Formula, Space group, Case, Theory, Remark, Result, experiment
VPt4Pd2, C2/m, "(100) surface, 8.6 Å film", r2SCAN+SOC, -, electron work function 4.9 eV, -
Y₅Te, P4/mmm, "(110) facet, 8.0 Å thick", N12, -, electron work function 2.8 eV, -
SnTe, P63/mmc, -, DFT-HSE06, doubtful: it includes the strain energy of another functional's geometry, enthalpy of formation -0.2 eV per atom, "SnTe (NaCl structure (B1), Fm-3m): formation enthalpy = -61.2 kJ/mol (298 K)"
AlZnCo₂Ir₂Ti₂, P-4m2, "neutral Zn-on-Ti antisite (site 1 of 2), supercell size: 32 atoms, reference: pure elements", DFT-r2SCAN, -, E_form 2.0 eV, -
SnKFI₂, P2₁/m, -, SevenNet-0+D3(BJ) (machine-learned potential), doubtful: it relaxed to a cell whose proportions differ from the given one's by over 8%, min. optical phonon freq. at Γ (imag. as negative) 27.70 1/cm, -
MgPt2Al, I4/mmm, -, DFT-PBEsol, -, min. optical phonon freq. at Γ (imag. as negative) 73.21 1/cm, -
Ga₂AgAu₂Sc, P-3m1, -, PET-OMAD-S (machine-learned potential), -, volume 17 Å3/atom, -
VMo₃Se₇Te, P3m1, -, r2SCAN+D3(BJ), -, unit-cell parameter a 3.337 Å; c-axis length 26.11 Å, -
sperrylite (platinum diarsenide), -, -, DFT-HSE06, -, computed band gap E_g 0.7 eV, band gap = 0.5 eV
Cu₆La₂Sr, -, "(10-10)-oriented film, ~13 Å thick ({11-20} of the parent hexagonal lattice), outermost Cu replaced by Ag", DFT-PBEsol, -, average nearest-neighbor distance ⟨d_NN⟩ 2.698 Å; height difference Δz between the highest and lowest atoms 11.19 Å; nearest-neighbour separation between a substitutional atom and the host film 2.686 Å, -
Ca2MgWN4, Pmn21, -, SCAN, doubtful: it includes the strain energy of another functional's geometry, enthalpy of formation -1.2 eV per atom, -
Cu₂La, I4₁/amd, "(100) facet, 11.9 Å thick", PET-OMAD-S (machine-learned potential), -, specific surface energy 0.9 J/m², -
Br₄I₃Cl, Imm2, -, HSE06+D3(BJ), doubtful: it includes the strain energy of another functional's geometry, BrCl–BrI mixing energy (Cmcm endmembers as reference) -8.945 meV atom⁻¹, -
Ac₃O₄I, P4/mmm, "Te replacing I, 1/4 substitution", DFT-HSE06, -, ΔE_sub 2.3 eV, -
Y2H2BrI3, P3m1, "neutral I vacancy (site 1 of 3), 32-atom cell", TASK, -, net spin magnetization integrated over the cell 1.009 Bohr magnetons; maximum local spin moment 0.165 Bohr magnetons, -
AuZn2Ga, -, "(110) film, about 7 Å thick, with Hf for the outermost Au", DFT-r2SCAN, -, electron work function 3.7 eV, -